Simulation summary

r²SCAN+rVV10 predicts that WMo₃Te₄S₄ in #187 (remark: metallic, and in good metals electrons carry most of the heat) has a ratio of bulk to shear moduli (K/G) of 1.50, a longitudinal speed of sound of 3.64 km s⁻¹, a transverse sound velocity of 2.16 km s⁻¹, an average elastic wave velocity vm of 2.39 km s⁻¹, a Debye characteristic temperature of 256 K and a lower limit of lattice thermal conductivity of 0.57 W m-1 K-1.

r2SCAN meta-GGA gives Zr2Ni6Cu in C2/m (remark: metallic, and in good metals electrons carry most of the heat) a ratio of bulk to shear moduli (K/G) of 2.44, a longitudinal speed of sound of 5.84 km s⁻¹, a transverse sound velocity of 3.01 km s⁻¹, an average elastic wave velocity vm of 3.37 km s⁻¹, a Debye characteristic temperature of 429 K and a lower limit of lattice thermal conductivity of 1.2 W m-1 K-1.

r2SCAN meta-GGA predicts that BaNiGe₃ in #107 (remark: metallic, and in good metals electrons carry most of the heat) has a ratio of bulk to shear moduli (K/G) of 1.65, a longitudinal speed of sound of 4.52 km s⁻¹, a transverse sound velocity of 2.61 km s⁻¹, an average elastic wave velocity vm of 2.90 km s⁻¹, a Debye characteristic temperature of 317 K and a lower limit of lattice thermal conductivity of 0.73 W m-1 K-1.

r2SCAN meta-GGA gives strontium dialuminate in #15 a ratio of bulk to shear moduli (K/G) of 2.15, a longitudinal speed of sound of 7.52 km s⁻¹, a transverse sound velocity of 4.03 km s⁻¹, an average elastic wave velocity vm of 4.50 km s⁻¹, a Debye characteristic temperature of 568 K and a lower limit of lattice thermal conductivity of 1.6 W m-1 K-1.

r²SCAN+rVV10 gives La5YAs6 in C2/m (remark: metallic, and in good metals electrons carry most of the heat) a ratio of bulk to shear moduli (K/G) of 1.59, a longitudinal speed of sound of 4.75 km s⁻¹, a transverse sound velocity of 2.78 km s⁻¹, an average elastic wave velocity vm of 3.08 km s⁻¹, a Debye characteristic temperature of 300 K and a lower limit of lattice thermal conductivity of 0.61 W m-1 K-1.

r²SCAN+rVV10 gives Rb₂AgBr₃ in #62 a ratio of bulk to shear moduli (K/G) of 2.29, a longitudinal speed of sound of 2.60 km s⁻¹, a transverse sound velocity of 1.36 km s⁻¹, an average elastic wave velocity vm of 1.53 km s⁻¹, a Debye characteristic temperature of 141 K and a lower limit of lattice thermal conductivity of 0.28 W m-1 K-1.

r2SCAN meta-GGA gives CaRuSi3 in I4mm (remark: metallic, and in good metals electrons carry most of the heat) a ratio of bulk to shear moduli (K/G) of 3.82, a longitudinal speed of sound of 5.85 km s⁻¹, a transverse sound velocity of 2.58 km s⁻¹, an average elastic wave velocity vm of 2.91 km s⁻¹, a Debye characteristic temperature of 336 K and a lower limit of lattice thermal conductivity of 0.92 W m-1 K-1.

r²SCAN+U gives UNb₂O₇ in #63 a ratio of bulk to shear moduli (K/G) of 3.24, a longitudinal speed of sound of 6.34 km s⁻¹, a transverse sound velocity of 2.97 km s⁻¹, an average elastic wave velocity vm of 3.34 km s⁻¹, a Debye characteristic temperature of 422 K and a lower limit of lattice thermal conductivity of 1.2 W m-1 K-1.

r²SCAN+rVV10 gives lead sesquioxide in #63 a ratio of bulk to shear moduli (K/G) of 2.27, a longitudinal speed of sound of 3.62 km s⁻¹, a transverse sound velocity of 1.91 km s⁻¹, an average elastic wave velocity vm of 2.13 km s⁻¹, a Debye characteristic temperature of 257 K and a lower limit of lattice thermal conductivity of 0.68 W m-1 K-1.

r2SCAN meta-GGA predicts that MgCu₇ in #225 (remark: metallic, and in good metals electrons carry most of the heat) has a ratio of bulk to shear moduli (K/G) of 2.89, a longitudinal speed of sound of 4.95 km s⁻¹, a transverse sound velocity of 2.41 km s⁻¹, an average elastic wave velocity vm of 2.71 km s⁻¹, a Debye characteristic temperature of 351 K and a lower limit of lattice thermal conductivity of 1.0 W m-1 K-1.

r²SCAN+rVV10 gives La4Te3S4 in C2/m a ratio of bulk to shear moduli (K/G) of 2.53, a longitudinal speed of sound of 3.85 km s⁻¹, a transverse sound velocity of 1.96 km s⁻¹, an average elastic wave velocity vm of 2.20 km s⁻¹, a Debye characteristic temperature of 206 K and a lower limit of lattice thermal conductivity of 0.43 W m-1 K-1.

r2SCAN meta-GGA gives Re₄Al₁₁ in #2 (remark: metallic, and in good metals electrons carry most of the heat) a ratio of bulk to shear moduli (K/G) of 1.66, a longitudinal speed of sound of 6.15 km s⁻¹, a transverse sound velocity of 3.55 km s⁻¹, an average elastic wave velocity vm of 3.95 km s⁻¹, a Debye characteristic temperature of 476 K and a lower limit of lattice thermal conductivity of 1.2 W m-1 K-1.

r2SCAN meta-GGA gives CuMg₄Al₉Si₉O₃₆ in #3 a ratio of bulk to shear moduli (K/G) of 2.38, a longitudinal speed of sound of 8.71 km s⁻¹, a transverse sound velocity of 4.52 km s⁻¹, an average elastic wave velocity vm of 5.06 km s⁻¹, a Debye characteristic temperature of 638 K and a lower limit of lattice thermal conductivity of 1.8 W m-1 K-1.

r2SCAN meta-GGA gives Ti4C2SbSe in P-6m2 (remark: metallic, and in good metals electrons carry most of the heat) a ratio of bulk to shear moduli (K/G) of 1.81, a longitudinal speed of sound of 6.71 km s⁻¹, a transverse sound velocity of 3.78 km s⁻¹, an average elastic wave velocity vm of 4.21 km s⁻¹, a Debye characteristic temperature of 518 K and a lower limit of lattice thermal conductivity of 1.4 W m-1 K-1.

r2SCAN meta-GGA gives Pd₇CuP₂ in #139 (remark: metallic, and in good metals electrons carry most of the heat) a ratio of bulk to shear moduli (K/G) of 3.38, a longitudinal speed of sound of 4.96 km s⁻¹, a transverse sound velocity of 2.29 km s⁻¹, an average elastic wave velocity vm of 2.58 km s⁻¹, a Debye characteristic temperature of 312 K and a lower limit of lattice thermal conductivity of 0.88 W m-1 K-1.

r2SCAN meta-GGA predicts that Ca₂ZnF₈ in #2 has a ratio of bulk to shear moduli (K/G) of 2.78, a longitudinal speed of sound of 5.45 km s⁻¹, a transverse sound velocity of 2.68 km s⁻¹, an average elastic wave velocity vm of 3.01 km s⁻¹, a Debye characteristic temperature of 379 K and a lower limit of lattice thermal conductivity of 1.1 W m-1 K-1.

r2SCAN meta-GGA predicts that Y₂PtCu in #31 (remark: metallic, and in good metals electrons carry most of the heat) has a ratio of bulk to shear moduli (K/G) of 3.05, a longitudinal speed of sound of 4.00 km s⁻¹, a transverse sound velocity of 1.91 km s⁻¹, an average elastic wave velocity vm of 2.15 km s⁻¹, a Debye characteristic temperature of 229 K and a lower limit of lattice thermal conductivity of 0.56 W m-1 K-1.

r2SCAN meta-GGA predicts that bismuth octaborate in #2 has a ratio of bulk to shear moduli (K/G) of 1.35, a longitudinal speed of sound of 3.86 km s⁻¹, a transverse sound velocity of 2.36 km s⁻¹, an average elastic wave velocity vm of 2.60 km s⁻¹, a Debye characteristic temperature of 338 K and a lower limit of lattice thermal conductivity of 0.91 W m-1 K-1.

r2SCAN meta-GGA predicts that Zr₃NbO in #221 (remark: metallic, and in good metals electrons carry most of the heat) has a ratio of bulk to shear moduli (K/G) of 2.30, a longitudinal speed of sound of 5.80 km s⁻¹, a transverse sound velocity of 3.04 km s⁻¹, an average elastic wave velocity vm of 3.40 km s⁻¹, a Debye characteristic temperature of 386 K and a lower limit of lattice thermal conductivity of 0.96 W m-1 K-1.

r2SCAN meta-GGA gives SrCa4Ag5 in P4/mmm (remark: metallic, and in good metals electrons carry most of the heat) a ratio of bulk to shear moduli (K/G) of 2.45, a longitudinal speed of sound of 3.43 km s⁻¹, a transverse sound velocity of 1.76 km s⁻¹, an average elastic wave velocity vm of 1.97 km s⁻¹, a Debye characteristic temperature of 199 K and a lower limit of lattice thermal conductivity of 0.44 W m-1 K-1.

Measurements on CuSbS2 (Pnma) find a longitudinal speed of sound of 3.13 km/s (single crystal, ultrasound). r2SCAN meta-GGA gives copper antimony disulfide in #15 a ratio of bulk to shear moduli (K/G) of 1.79, a longitudinal speed of sound of 3.38 km s⁻¹, a transverse sound velocity of 1.91 km s⁻¹, an average elastic wave velocity vm of 2.13 km s⁻¹, a Debye characteristic temperature of 228 K and a lower limit of lattice thermal conductivity of 0.52 W m-1 K-1.

r2SCAN meta-GGA predicts that (NH₄)₂NaInF₆ in #225 has a ratio of bulk to shear moduli (K/G) of 2.12, a longitudinal speed of sound of 5.21 km s⁻¹, a transverse sound velocity of 2.80 km s⁻¹, an average elastic wave velocity vm of 3.13 km s⁻¹, a Debye characteristic temperature of 452 K and a lower limit of lattice thermal conductivity of 1.4 W m-1 K-1.

r2SCAN meta-GGA gives Sr₂Zn₅In in #63 (remark: metallic, and in good metals electrons carry most of the heat) a ratio of bulk to shear moduli (K/G) of 1.91, a longitudinal speed of sound of 3.76 km s⁻¹, a transverse sound velocity of 2.09 km s⁻¹, an average elastic wave velocity vm of 2.33 km s⁻¹, a Debye characteristic temperature of 245 K and a lower limit of lattice thermal conductivity of 0.55 W m-1 K-1.

r2SCAN meta-GGA gives Sc3Pd7 in C2/m (remark: metallic, and in good metals electrons carry most of the heat) a ratio of bulk to shear moduli (K/G) of 2.55, a longitudinal speed of sound of 5.01 km s⁻¹, a transverse sound velocity of 2.54 km s⁻¹, an average elastic wave velocity vm of 2.85 km s⁻¹, a Debye characteristic temperature of 336 K and a lower limit of lattice thermal conductivity of 0.88 W m-1 K-1.